- HgZnO2 (Cmmm, #65), +3.6% uniaxial strain along [100], other dimensions held: MACE-MPA-0 (machine-learned potential) strain energy per atom 6.864 meV per atom, uniaxial tensile stress (negative in compression) 3.739 GPa
- CoNi2Si6 (P-3m1, #164), +1.2% uniaxial strain along [0001]: SevenNet-0 (machine-learned potential) strain energy per atom 0.401 meV per atom, uniaxial tensile stress (negative in compression) 0.869 GPa
- GaSe (P-6m2), +2.4% uniaxial strain along [11-20], other dimensions held: PBE+D3(BJ) strain energy per atom 3.591 meV per atom, uniaxial tensile stress (negative in compression) 2.076 GPa
- liberite (Li2BeSiO4), +2.25% uniaxial strain along [010]: optB88-vdW strain energy per atom 1.898 meV per atom, uniaxial tensile stress (negative in compression) 2.856 GPa
- TiSnS4 (I-4, #82), +3% uniaxial strain along [001], other dimensions held: DFT-PBEsol strain energy per atom 2.890 meV per atom, uniaxial tensile stress (negative in compression) 1.209 GPa
- HgZnS2 (P6_3mc, #186), +2.4% uniaxial strain along [11-20]: DFT-r2SCAN strain energy per atom 2.292 meV per atom, uniaxial tensile stress (negative in compression) 1.349 GPa
- In3AlN4 (Pm, #6), -2.25% uniaxial strain along [010], other dimensions held: GFN1-xTB (tight binding) strain energy per atom 3.537 meV per atom, uniaxial tensile stress (negative in compression) -3.048 GPa
- CdZnSSe (Pmc2_1, #26), +2.4% uniaxial strain along [010], other dimensions held: MACE-MPA-0 (machine-learned potential) strain energy per atom 3.523 meV per atom, uniaxial tensile stress (negative in compression) 1.864 GPa
- InAlSb2 (P3m1, #156), +1% uniaxial strain along [11-20]: PET-OMAD-S (machine-learned potential) strain energy per atom 0.535 meV per atom, uniaxial tensile stress (negative in compression) 0.570 GPa
- β-Sn3N4 (P63/m), +3% uniaxial strain along [0001]: DFT-PBE strain energy per atom 9.254 meV per atom, uniaxial tensile stress (negative in compression) 5.758 GPa
- In3Na5O4 (Pmm2, #25), +1% uniaxial strain along [010]: DFT-PBE strain energy per atom 0.127 meV per atom, uniaxial tensile stress (negative in compression) 0.336 GPa
- Sc3InGaN5 (Cm, #8), +2.4% biaxial strain in the (001) plane: PET-OMat-S (machine-learned potential) strain energy per atom 12.22 meV per atom, mean in-plane normal stress in the tension-positive convention 6.452 GPa
- LaMnO3 (Pnma, #62), +1.6% biaxial strain in the (001) plane, other dimensions held: SevenNet-l3i5 (machine-learned potential) strain energy per atom 5.369 meV per atom, mean in-plane normal stress in the tension-positive convention 4.086 GPa
- Fe14CoNi (Cmmm), -1.5% biaxial strain in the (001) plane: EAM (force field) strain energy per atom 5.773 meV per atom, mean in-plane normal stress in the tension-positive convention -5.460 GPa
- orthorhombic NiGe (Pnma), -3% biaxial strain in the (010) plane: MACE-MPA-0 (machine-learned potential) strain energy per atom 8.553 meV per atom, mean in-plane normal stress in the tension-positive convention -3.421 GPa
- Ru4GeSi3 (R3, #146), +0.5% biaxial strain in the (0001) plane: DFT-PBEsol strain energy per atom 0.898 meV per atom, mean in-plane normal stress in the tension-positive convention 2.168 GPa
- BaSrZr2O6 (P4/mmm, #123), +3.6% biaxial strain in the (001) plane: rigid-ion Morse (force field) strain energy per atom 44.20 meV per atom, mean in-plane normal stress in the tension-positive convention 12.24 GPa
- Mo5Ag (P2/m, #10), -2% uniaxial strain along [001]: EAM (force field) strain energy per atom 5.643 meV per atom, uniaxial tensile stress (negative in compression) -5.595 GPa
- In2Al2NAs3 (Pm), +1.2% uniaxial strain along [100]: SevenNet-0 (machine-learned potential) strain energy per atom 0.334 meV per atom, uniaxial tensile stress (negative in compression) 0.419 GPa
- In6GaTe6Se (R3m, #160), +1% biaxial strain in the (0001) plane: DFT-PBEsol (remark: doubtful) strain energy per atom 1.140 meV per atom
- TiCl4 (P2/c), -2.4% biaxial strain in the (001) plane, other dimensions held: PET-MAD-S 1.6+D3(BJ) (machine-learned potential) strain energy per atom 3.069 meV per atom, mean in-plane normal stress in the tension-positive convention -0.921 GPa
- SnSi5Ge6 (C2, #5), +1% biaxial strain in the (010) plane: DFT-PBEsol strain energy per atom 1.856 meV per atom, mean in-plane normal stress in the tension-positive convention 1.317 GPa
- InAlPSb (P-4m2), -2% uniaxial strain along [100]: DFT-PBEsol strain energy per atom 2.906 meV per atom, uniaxial tensile stress (negative in compression) -1.670 GPa
- rhombohedral Ba2BiTaO6, -1% uniaxial strain along [0001]: PET-OMat-S (machine-learned potential) strain energy per atom 0.663 meV per atom, uniaxial tensile stress (negative in compression) -1.306 GPa
- Sr2MgGe2O7 (P-421m), +1% uniaxial strain along [001]: DFT-PBEsol strain energy per atom 0.424 meV per atom, uniaxial tensile stress (negative in compression) 1.084 GPa
- WMo4 (Fmmm, #69), +2% biaxial strain in the (001) plane, other dimensions held: MACE-MPA-0 (machine-learned potential) strain energy per atom 25.92 meV per atom, mean in-plane normal stress in the tension-positive convention 12.40 GPa
- GeSi3 (P-4m2, #115), -3% biaxial strain in the (100) plane: GFN1-xTB (tight binding) strain energy per atom 20.73 meV per atom, mean in-plane normal stress in the tension-positive convention -4.850 GPa
- Sr2MnFeO6 (P4/mmm, #123), +1.6% biaxial strain in the (100) plane, other dimensions held: MACE-MPA-0 (machine-learned potential) strain energy per atom 6.010 meV per atom, mean in-plane normal stress in the tension-positive convention 4.905 GPa
- IrAgCuAl9 (P4mm, #99), +2.25% biaxial strain in the (001) plane: DFT-PBEsol (remark: doubtful) strain energy per atom 7.961 meV per atom
- gamma-Nb4N3, +1% biaxial strain in the (001) plane: SevenNet-0 (machine-learned potential) strain energy per atom 3.120 meV per atom, mean in-plane normal stress in the tension-positive convention 4.021 GPa
- Cd3Be3SSe5 (P3m1, #156), -1.5% biaxial strain in the (0001) plane: PET-MAD-S 1.6+D3(BJ) (machine-learned potential) strain energy per atom 3.268 meV per atom, mean in-plane normal stress in the tension-positive convention -1.659 GPa
- CdMnCl4, 2D form, -2% uniaxial strain in its plane, at right angles to a shortest lattice vector: PET-OMat-S (machine-learned potential) strain energy per atom 1.432 meV per atom, uniaxial stress (tension positive) -0.544 N/m